DFT results

RPBE gives Au substituting for Cu at the Σ5 (310)[001] symmetric tilt grain boundary in fcc Cu (one Au atom per 0.20 nm² of boundary, pulled along its normal at 0 K with the lateral lattice held, 40-site bicrystal 3.6 Å across at its narrowest with boundaries 12 Å apart, strain counted from the clean bicrystal's length, tension positive) a tensile stress at 0% strain of -0.8 GPa, a tensile stress at 3% strain of 3.2 GPa, a tensile stress at 6% strain of 6.5 GPa, a tensile stress at 9% strain of 9.0 GPa, a tensile stress at 12% strain of 11.2 GPa and a tensile stress at 15% strain of 12.2 GPa.